compound  space group  case  functional  remark  result
C  Fd-3m  Ge on C's site next to O on C's site, charge -1, spin 1/2, about C1 symmetry  PBEsol on HSE06 geometries  -  net spin magnetization summed over all C sites 0.89 electrons; net spin magnetization summed over all Ge sites 0.01 electrons; net spin magnetization summed over all O sites 0.10 electrons
4H-silicon carbide  -  Ga–Si complex (GaSi–SiC), 4H polytype, Si(h) and C(k) sites, q = 0, S = 1/2, symmetry ~Cs  DD-PBE0 on HSE06 geometries  -  net spin magnetization summed over all C sites 0.39 electrons; net spin magnetization summed over all Ga sites 0.15 electrons; net spin magnetization summed over all Si sites 0.46 electrons
baddeleyite-type hafnium oxide  -  C–S complex (CO–SO), q = -1, S = 1/2, 4-fold and 3-fold coordinated O sites with mean Hf–O distances of 2.20 and 2.08 Å, approximate C1 symmetry  PBEsol on HSE06 geometries  this charge is never the stable one  net spin magnetization summed over all C sites 0.45 electrons; net spin magnetization summed over all Hf sites 0.20 electrons; net spin magnetization summed over all O sites 0.12 electrons; net spin magnetization summed over all S sites 0.23 electrons